HSE06 predicts that CaTlInPbBr6 (space group R3) has a length of lattice vector a of 8.023 Å, a c-axis lattice parameter of 20.34 Å, a density ρ of 4.594 g/cm³ and a mean nearest-neighbour (NN) spacing of 3.014 Å.
r2SCAN gives iridium monosilicide (space group P21/c, No. 14) a length of lattice vector a of 4.603 Å, a b-axis length of 4.537 Å, a c-axis lattice parameter of 5.762 Å, a density ρ of 13.26 g/cm³, a mean nearest-neighbour (NN) spacing of 2.395 Å and an angle β between the conventional lattice vectors a and c of 113.5 °. In the lab, IrSi (MnP type, Pnma) shows a density of 13.067 g/cm³ (X-ray density).
HSE06 gives LuAlH6 (space group R-3m, No. 166) (at a pressure of 8 GPa) a length of lattice vector a of 5.960 Å, a c-axis lattice parameter of 5.776 Å, a density ρ of 5.832 g/cm³, a mean nearest-neighbour (NN) spacing of 1.737 Å, a shortest Lu nearest-neighbour distance of 2.161 Å and a distance from lutetium to the furthest atom in its first coordination sphere of 2.218 Å.
r2SCAN gives Cr2Hf2C3 (space group R3m, No. 160) a length of lattice vector a of 3.171 Å, a c-axis lattice parameter of 27.60 Å, a density ρ of 10.30 g/cm³ and a mean nearest-neighbour (NN) spacing of 2.094 Å.